Calculations on ordered K2SnSbBr0.5Cl0.5 (R3m, rhombohedral) with HSE06+D3 yield a magnetic moment of 0.00 μB/atom.

Calculations on ordered Hg0.5Zn0.5Te (Ibam, orthorhombic) with an optimally tuned hybrid (PBE-based, with a spin-orbit correction) yield a computed excess of the least direct gap over the band gap, by the optimally tuned hybrid of 0.00 eV.